Calculated properties

crystal  space group  case  method  remark  result
TiSi  Pnma  N migration by the interstitial mechanism, at the highest saddle for diffusion along [010], N next to 1 Si and 2 Ti  r²SCAN  -  closest N-Si contact 1.68 Å; closest N-Ti contact 1.86 Å; separation of the nitrogen atom from the closest ideal N-neighboring silicon lattice site 1.23 Å; site-to-site distance d for the N jump 1.80 Å
Sn–Sb pair (neutral atoms, isolated)  -  lowest electronic state found, positive when Sb carries the partial positive charge  scalar-relativistic r²SCAN  -  net electric dipole at a pair distance of 0.35 Å -0.24 D; net electric dipole at a pair distance of 0.4 Å -0.29 D; net electric dipole at a pair distance of 0.45 Å -0.34 D; net electric dipole at a pair distance of 0.5 Å -0.36 D; net electric dipole at a pair distance of 0.6 Å -0.31 D; net electric dipole at a pair distance of 0.7 Å 0.44 D
Cl-passivated Si(001)-2×1  -  reaction BH3(g) + Cl* → BH2* + HCl(g) (exchange with a surface group; the two bonds swap partners) at a surface Ge atom next to Si, simulation cell of area 2.36 nm²  r²SCAN+rVV10  its k-points omit Γ, so the gap may be too wide  position of the slab's highest filled level on the vacuum scale prior to the reaction step -6.40 eV; vacuum-aligned lowest empty level of the slab before the surface reaction -4.56 eV; ε_HOMO of the product slab relative to the vacuum level after removal of any volatile product -6.30 eV
alpha-quartz SiO₂  -  (Hᵢ + Ga(Si)) complex, charge +1, spin 1/2, about C1 symmetry, nucleus: O with 2 Si at 1.59 to 1.64 Å, 2.53 Å from the atom with the most spin  HSE06  HSE06, which gave the structure, may spread the hole too far  smallest-magnitude principal value of the ¹⁷O hyperfine tensor 1.65 MHz; intermediate-magnitude principal value of the ¹⁷O hyperfine tensor 1.92 MHz; ¹⁷O principal hyperfine coupling constant (largest in magnitude) -42.7 MHz; core-polarization contribution to the ¹⁷O isotropic hyperfine coupling constant 12.1 MHz
AlN(0001), with NH2 on three in four of the top Al atoms and NH3 on the rest, carrying the product of N-H* + RuO4 → N-RuO3(OH)*  -  reaction RuO3(OH)* + H2 → RuHO2(OH)2*, cell footprint 1.00 nm², gas pressure set to 10 Pa  transition-state theory on HSE06-D3(BJ)//r²SCAN+rVV10  not checked against measurements; other bonds change too; the polar slab has an unscreened field; the product can fall back, so it assumes a further step that takes 1 s; the reference surface relaxed to a lower form; the surface rearranged as it relaxed; with estimated vibrations  log10 of the net rate per site in s⁻¹ at 150 °C, for this reaction in the absence of competing ones -21.2; log10 of the net rate per site in s⁻¹ at 250 °C, for this reaction in the absence of competing ones -16.7; log10 of the net rate per site in s⁻¹ at 350 °C, for this reaction in the absence of competing ones -14.7; log10 of the net rate per site in s⁻¹ at 450 °C, for this reaction in the absence of competing ones -14.1
a-In–Ga–Zn–O with cation ratio In:Ga:Zn = 1:1:4  -  Zn atom (bonded to 4 O; 3.61 Å from the defect) at an O vacancy (charge 0; the missing O was bonded to 1 In, 1 Ga and 2 Zn; nearest metals Ga at 1.6 Å, Zn at 1.7 Å, In at 2.4 Å, Zn at 2.6 Å and Zn at 3.3 Å)  r²SCAN  such values missed their lab check; a learned potential made the glass  ⁶⁷Zn C_Q 14.4 MHz; ηQ 0.63
Cl atom transfer from adsorbed SiCl₂ to the Si-terminated (112) surface of tetragonal WSi₂, leaving SiCl*  -  -  harmonic transition-state theory on RPBE//rev-vdW-DF2  -  log10 of the forward rate constant in s⁻¹ at 200 °C 9.1; log10 of the forward rate constant in s⁻¹ at 300 °C 9.7; log10 of the forward rate constant in s⁻¹ at 400 °C 10.1; log10 of the reverse rate constant in s⁻¹ at 300 °C, per site at unit coverages 6.3; log10 of the reaction probability per gas-surface collision at 300 °C 0.0
Cu/Ta(110), single adatom at a close-packed step  -  -  transition-state theory on PBEsol  the same calculation in r2SCAN+rVV10 missed its lab check on barriers  per-path rate constant for interlayer hopping down the step at 25 °C 23 s⁻¹; per-path rate constant for interlayer hopping down the step at 100 °C 3500 s⁻¹; per-path rate constant for interlayer hopping down the step at 250 °C 1.1e+06 s⁻¹; per-path rate constant for interlayer hopping down the step at 400 °C 2.6e+07 s⁻¹
bare ruthenium(0001)  -  reaction MoO2Cl2 → MoOCl2* + O* at a full inhibitor layer of bis(dimethylamino)dimethylsilane (bound by SiMe2(NMe2)2 → SiC6H17N2* + ½ H2; 1.9 per nm²), supercell area of 1.57 nm²  rev-vdW-DF2//r²SCAN+rVV10  not checked against measurements; the inhibitors move aside, over an unknown barrier; the top may be a constrained point on the way into the layer  ΔE‡ relative to the separated reactants -0.65 eV; ΔE‡ shift of the TS level by the inhibitor (inhibited − uninhibited, best site on each) 1.87 eV
AlCpCl adsorbed on Al/Rh-terminated RhAl(110)  -  -  r²SCAN+rVV10//rev-vdW-DF2  the same calculation in rev-vdW-DF2 missed its lab check; some starts fell apart, so it may be short-lived  formation energy relative to Al(s), CH₄(g), HCl(g) and H₂(g) 2.54 eV
NbSi₂  P6₂22  Vac(Si)  RPBE  the same calculation in r2SCAN missed its lab check on diffusion in compounds  migration barrier in the basal plane 0.47 eV; activation energy for diffusion in the basal plane (formation + migration), stoichiometric crystal at 300 °C 2.68 eV; Em along c 0.77 eV; defect formation energy plus migration barrier along the c axis, stoichiometric crystal at 300 °C 2.98 eV
hafnon (HfSiO₄)  -  B(Si)  HSE06  a charge may not be stable; not checked against measurements  luminescence band width at 300 K for capture of an electron by the defect with charge 0 0.83 eV